First-principles data

DFT-LDA run on hcp Ru (P63/mmc), (0001) surface, 12.9 Å film (remark: doubtful: it includes the strain energy of another functional's geometry) finished: surface formation energy = 3.3 J m⁻²